Computed values

Crystal; Space group; Method; Calculated energy gap [eV]
MgTi4Co5; P4/mmm, no. 123; LDA; 0.00
Ag2CuSnTe4; Fmm2, no. 42; TASK; 0.00
NaNCO; R3m; HSE06@PBE; 5.88
C4H9NSe3; P212121, no. 19; r²SCAN+D4; 1.26